First-principles data

HSE06 on r²SCAN geometries run on a-InGaZnO₄ (cooling rate 270 K/ps), O atom (bonded to 2 In, 1 Ga and 1 Zn; 3.49 Å from the defect) at interstitial H (charge +1; as a hydroxyl; nearest metals Ga at 2.4 Å, In at 2.6 Å, In at 2.8 Å, Zn at 2.9 Å and Ga at 3.1 Å) (remark: such values missed their lab check; a learned potential made the glass) finished: quadrupole coupling C_Q of ¹⁷O = 3.15 MHz